First-principles data

- O6TiZr2 in No. 164: PBE volume 10.6 Å³ per atom
- N5NbTi4 in No. 71: PET-OMat-S (machine-learned potential) energy of formation -1.61 eV per atom
- zinc-blende AlAs in F-43m, -3% biaxial strain in the (001) plane: PBE lowest optical phonon at the zone centre (negative if imaginary) 356.5 cm⁻¹
- FeCoNi in Imm2, -1% uniaxial strain along [100]: MEAM (force field) energy relative to the unstrained cell 0.706 meV/atom, uniaxial stress, positive in tension -2.034 GPa
- BaO6SrTi2 in No. 225, ε_biax = +1.5% in the (001) plane: PBEsol volume 12.5 Å³ per atom
- Ga3Al2As5 in I-4m2: PBE (remark: doubtful) mean electronic relative permittivity 12.87, long-wavelength refractive index (mean over directions) 3.588 [expt.: Al0.4Ga0.6As (alloy, F-43m): refractive index = 4.1 (at 457.9 nm)]
- O6Sr2TiZr in No. 225: TPSS calculated band gap 2.51 eV
- HfTiPtSe6 in P3m1, +1.5% biaxial strain in the (0001) plane: PBE+D3(BJ) strain normal to the (0001) plane -1.058 %
- Al2GdO6Yb in No. 164, under 2.5 GPa pressure: PBEsol change in volume -1.288 %
- D022 Pt3V, using the VAl3 cell parameters: PBE density of states within about 0.2 eV of the Fermi level 0.805 states/eV per atom, mean Fermi velocity 3.615 10⁵ m/s, spin polarisation near the Fermi level 24.10 %, largest spin moment on one atom 0.714 μB, Drude plasma energy (mean over directions) 4.981 eV, Drude plasma energy (in the basal plane) 5.262 eV [expt.: unstrained Pt3V (phase not stated): ordered moment = 1 μB (for V, 1.7 K, atomically ordered)]
- C2SiTa in No. 156, P3m1-type order, 38% pairs of dissimilar atoms: PBEsol energy of formation 0.07 eV per atom
- orthorhombic GeN2Zn in No. 33, ε_biax = +3% in the (001) plane: HSE06@PBE calculated smallest direct gap 2.819 eV [expt.: unstrained GeN2Zn (orthorhombic, Pna21): band gap = 3.3 eV (direct)]
- AlP in R-3m: PBEsol volume 21.2 Å³ per atom
- NiPdSi in No. 156, +1.5% uniaxial deformation along [1-100], cell otherwise fixed: PBEsol mean distance to the nearest neighbour 2.354 Å, shortest distance from Ni to its first shell of neighbours 2.230 Å, longest distance from Ni to its first shell of neighbours 2.962 Å
- ordered Si0.5Ge0.5 in No. 51, ε_biax = +3% in the (010) plane: PBEsol longest distance from Si to its first shell of neighbours 2.428 Å, strain normal to the (010) plane -1.326 %
- CaCdS8Zn6 in No. 111: HSE06@PBE calculated smallest direct gap 2.897 eV
- H3ISr2 in No. 164, +2% uniaxial deformation along [1-100], cell otherwise fixed: PBE static permittivity 13.7
- Ru6Ge2Si in P-6: PBEsol density of states within about 0.2 eV of the Fermi level 0.793 states/eV per atom
- In2MnO5 in No. 36: PBE+U largest spin moment on one atom 3.240 μB
- GaAlAsSb in P3m1, +1.2% uniaxial strain along [1-100]: PET-MAD-S 1.6 (machine-learned potential) energy relative to the unstrained cell 1.032 meV/atom, uniaxial stress, positive in tension 1.028 GPa
- cubic SrHfO3 in Pm-3m, at 8 GPa: PBEsol mean electron mass 0.45 electron masses
- ordered Al0.5Ga0.5P in No. 156, ε_biax = +1% in the (0001) plane: PBE+D4 mean electron mass 0.15 electron masses
- Ba3F16Ni4Sr in No. 8: PBE+U lattice constant a 18.72 Å, lattice constant b 4.144 Å, lattice constant c 11.66 Å, β of the conventional cell 127.9 °
- Pb2SSe in R-3m, +1.5% biaxial strain in the (0001) plane: PW91 volume 28.8 Å³ per atom